crystal  system  functional  remark  e²qQ/h of ⁴⁵Sc [MHz]  EFG asymmetry parameter η
4H-SiC  Sc substituting for Si neighboring the C self-interstitial, 4H polytype, charge -2, spin 1/2, on the quasi-cubic site of Si, about Cs symmetry, nucleus: Sc with 5 C at 2.09 to 2.17 Å, part of the defect, 2.09 Å from the atom with the most spin  hybrid DFT (HSE06)  not checked against measurements; the sign means little, as η is near 1  22.7  0.97
monoclinic ZrO2  Cl substituting for O neighboring Sc substituting for Zr, charge +1, spin 1/2, on the O site with 3 Zr at a mean 2.09 Å, about C1 symmetry, nucleus: Sc with 6 O at 2.01 to 2.30 Å and 1 Cl at 2.41 Å, part of the defect, 2.3 Å from the atom with the most spin  hybrid DFT (HSE06)  not checked against measurements; this charge is never the stable one; the sign means little, as η is near 1  18.5  0.94